{"compound": "wz-AlN with a cation-site Lu concentration of 33.3%", "system": "(0001) epitaxial film, biaxial strain of 0%, alloy modelled by one Al₃₂Lu₁₆N₄₈ SQS, spatially uniform P reversal passing through hexagonal BN-like layers", "method": "DFT-r2SCAN", "remark": "the same calculation in r2SCAN+rVV10 missed its lab check; real films switch at far lower fields", "intrinsic coercive field from the path's steepest slope (forward) [MV/cm]": 28.1, "intrinsic coercive field from the path's steepest slope (backward) [MV/cm]": 28.2}
{"compound": "[Co(C₂O₄)(H₂O)₄] in aqueous solution", "system": "octahedral, quartet, ligand bound by 2 carboxyl O; ligand, in any protonation state: oxalate", "method": "B3LYP-D4/C-PCM with no outer waters", "highest harmonic wavenumber [cm-1]": 3828}